Calculated properties

Compound & Case & Functional & Remark & Result \\
\hline
Ti at the Σ13 (431) symmetric tilt grain boundary about [-111] in bcc Mo & substituting for Mo 2.9 Å from the boundary plane, one solute atom per 1.01 nm² & r2SCAN & this method missed its lab check & segregation energy from a substitutional site in bulk Mo (negative if bound) 0.13 eV \\
W at the Mo(110)/TaN(0001) coincidence interface with N-terminated WC-type TaN & substituting on the most open Mo site, one solute atom per 1.05 nm², matched at 15:14 surface cells, rotated by 0.4°, TaN strained by 1.4% and -0.7% & r2SCAN & not checked against measurements; an idealized interface, with no sites tried inside the TaN & segregation energy from a substitutional site in bulk Mo (negative if bound) 0.03 eV \\
W at the coincidence boundary between Mo (110) and TiN (001) & one solute atom per 0.84 nm², matched at 12:10 surface cells, rotated by 26.2°, TiN strained by -1.9% and -4.1% & PBEsol & not checked against measurements; an idealized interface, with no sites tried inside the TiN & segregation energy from a substitutional site in bulk Mo (negative if bound) (most stable site) 0.02 eV \\
Re at the coincidence interface of Mo(110) with O-terminated α-quartz SiO2(0001) & substituting on the most compressed Mo site, one solute atom per 1.19 nm², matched at 17:6 surface cells, rotated by 4.7°, SiO2 strained by -0.9% and -4.3% & r2SCAN & not checked against measurements; an idealized interface, with no sites tried inside the SiO2; the partner has distorted & segregation energy from a substitutional site in bulk Mo (negative if bound) 0.61 eV \\
Si segregated to the coincidence interface between Mo(110) and Ru(0001) & one solute atom per 1.05 nm², matched at 15:16 surface cells, rotated by 24.7°, Ru strained by 3% and 0.9% & RPBE & not checked against measurements; an idealized interface, with no sites tried inside the Ru & segregation energy from a substitutional site in bulk Mo (negative if bound) (most stable site) -0.58 eV \\
Re at the coincidence interface of Mo(110) with bcc Ta(110) & substituting on the most open Mo site, one solute atom per 0.63 nm², matched at 9:8 surface cells, rotated by 19.5°, Ta strained by 1.1% and 1.1% & r2SCAN & not checked against measurements; an idealized interface, with no sites tried inside the Ta; an atom of the conductor has entered the other material & segregation energy from a substitutional site in bulk Mo (negative if bound) -0.53 eV \\
Si at the coincidence interface of Mo(110) with Si-terminated 3C-SiC(111) & substituting for Mo 3.1 Å from the interface plane, one solute atom per 0.84 nm², matched at 6:5 surface cells, rotated by 19.5°, SiC strained by 2.3% and 0.2% & r2SCAN & not checked against measurements; an idealized interface, with no sites tried inside the SiC & segregation energy from a substitutional site in bulk Mo (negative if bound) -0.10 eV \\